Calculated properties

## Zn4Ga2Te5 (I4_1/amd, tetragonal), gap: HSE06, wavelength: 918, thickness: 500
r2SCAN+rVV10 with independent particles and HSE06's gap results
absorption coefficient at 918 nm: 0.51 per μm
limiting solar efficiency of a film 500 nm thick: 14.1 %
electronic permittivity by independent particles: 8.90